Calculated properties

compound; space group; case; theory; remark; result
aqueous conversion of [YF4(H2O)3]⁻ (distorted capped trigonal prismatic, singlet) to [YF4(H2O)2]⁻ (octahedral, singlet); -; mass-balanced with liquid-phase water; r2SCAN-D4/SMD//B3LYP-D4 with no outer waters; not checked against measurements; standard Gibbs energy change (ΔG°, 25 °C) -11.3 kJ mol⁻¹
hexafluorobutadiene adsorbed on amorphous Al2O3 with 7.2 F per nm²; -; molecular adsorption, coverage 0.90 nm⁻²; r2SCAN+rVV10; "not checked against measurements; one small patch, and a learned potential made the glass; the surface is metastable, as it has a lower form"; E_ad (negative values indicate attraction to the surface) -0.96 eV
freestanding (101)-oriented HfO₂ thin film 8 cation layers thick, cut from the ferroelectric orthorhombic Pca2_1 phase; -; polar axis ∥ c, biaxial strain ε = +1.5%, 1 × (OH⁻ on the +P face, H⁺ on the −P face) added per 37 Å² surface cell; HSE06 on r2SCAN+rVV10 geometries; "not checked against measurements; sensitive to the arrangement of H; the k-mesh can miss a band edge"; "χ (bulk CBM, P⁺ surface) 2.46 eV; EA (bulk band edge, negative polar face) 0.62 eV"
C; Fd-3m; Pd on C's site, charge +2; r2SCAN + T-matrix; not checked against measurements; ν_res for phonon scattering 5.8 THz